- Tc3Ni(30-31) surface in P63/mmc, hexagonal, no spin: r2SCAN meta-GGA E_vac − EF 4.84 eV
- NaBeAs in P63/mmc, hexagonal: r2SCAN meta-GGA ion-clamped dielectric constant (r²SCAN) 7.12
- RaPd5 in P6/mmm, hexagonal: GGA-PBEsol E_form -0.26 eV per atom
- Ti5Re21Si3 in R3m, rhombohedral: r2SCAN meta-GGA net magnetization 0.00 μ_B/atom
- MoGa3Al in R-3m, rhombohedral: r2SCAN+rVV10 volume per atom 19.8 Å3/atom
- Y2MnRh5B2(110) surface in P4/mbm, tetragonal: r2SCAN meta-GGA E_vac − EF 3.73 eV
- Ca7CdZn16Sb16 in C2/m, (110) surface: r2SCAN meta-GGA specific surface energy 0.44 J/m2
- InClF2 in P-1, triclinic: r2SCAN+rVV10 volume per atom 20.0 Å3/atom
- SrLaYScO5Cl in P4/nmm, tetragonal: r2SCAN+rVV10 incompressibility 108 GPa
- Ta10Ge6Si(10-11) surface in P-31m, trigonal: r2SCAN meta-GGA E_vac − EF 4.02 eV
- Mg2ZnO3 in C2/m: HSE06 hybrid DFT calculated Eg (direct) 5.33 eV
- InGeAsO6 in P312, trigonal: G₀W₀@r2SCAN calculated G0W0 band gap 4.57 eV